| Compound | System | Functional | Remark | Result |
|---|---|---|---|---|
| a rearranged form of bare monoclinic ZrO2(001), after replacing 8.4 O per nm² by S | 1.07 nm² cell | r2SCAN+rVV10 | a rebuilt layer, which a real surface needn't reach; from a provisional projection | mean ICOHP of the intact back bonds to O before the modification (surface Zr bonded to 2 S of the added atoms) -3.82 eV; mean ICOHP of the intact back bonds to O after the modification (surface Zr bonded to 2 S of the added atoms) -3.79 eV |
| SrO-terminated (001) surface of tetragonal SrTiO$_{3}$, bare before adsorbing 14.9 HF per nm² | 1.21 nm² supercell | r2SCAN+rVV10 | a rebuilt layer, which a real surface needn't reach; from a provisional projection | mean ICOHP of the intact back bonds to O before the modification (surface Ti bonded to 1 F of the added atoms) -4.44 eV; mean ICOHP of the intact back bonds to O after the modification (surface Ti bonded to 1 F of the added atoms) -4.70 eV |
| initially bare α-Al2O3(0001), after replacing 7.3 O per nm² by S | 1.37 nm² supercell | r2SCAN+rVV10 | a rebuilt layer, which a real surface needn't reach; from a provisional projection | mean ICOHP of the intact back bonds to O before the modification (surface Al bonded to 1 S of the added atoms) -5.02 eV; mean ICOHP of the intact back bonds to O after the modification (surface Al bonded to 1 S of the added atoms) -5.29 eV |
| initially bare bixbyite Y$_{2}$O$_{3}$(111) surface after replacement of 6.2 O/nm² with Br (2 Br per O replaced) | 1.94 nm² supercell | r2SCAN+rVV10 | a rebuilt layer, which a real surface needn't reach; from a provisional projection | mean ICOHP of the intact back bonds to O before the modification (surface Y bonded to 3 Br of the added atoms) -3.85 eV; mean ICOHP of the intact back bonds to O after the modification (surface Y bonded to 3 Br of the added atoms) -3.71 eV |
| (0001) surface of hexagonal La$_{2}$O$_{3}$, initially bare, after adsorbing 5.8 HCl per square nanometre | 1.20 nm² supercell | r2SCAN+rVV10 | a rebuilt layer, which a real surface needn't reach; from a provisional projection | mean ICOHP of the intact back bonds to O before the modification (surface La bonded to 2 Cl of the added atoms) -3.33 eV; mean ICOHP of the intact back bonds to O after the modification (surface La bonded to 2 Cl of the added atoms) -2.92 eV |
| reconstructed α-cristobalite SiO$_{2}$(101) bearing NH$_{2}$, after adsorption of 2.5 HF/nm² | 1.63 nm² supercell | r2SCAN+rVV10 | from a provisional projection; the surface is metastable, as it has a lower form | mean ICOHP of the intact back bonds to O before the modification (surface Si bonded to 1 F of the added atoms) -8.87 eV; mean ICOHP of the intact back bonds to O after the modification (surface Si bonded to 1 F of the added atoms) -9.18 eV |
| OH-covered amorphous HfO$_{2}$ (6.7 nm⁻²) at a HCl coverage of 1.7 nm⁻² | 1.20 nm² supercell | r2SCAN+rVV10 | a rebuilt layer, which a real surface needn't reach; from a provisional projection; one patch of a glass that a learned potential made | mean ICOHP of the intact back bonds to O before the modification (surface Hf bonded to 1 Cl of the added atoms) -4.81 eV; mean ICOHP of the intact back bonds to O after the modification (surface Hf bonded to 1 Cl of the added atoms) -4.54 eV |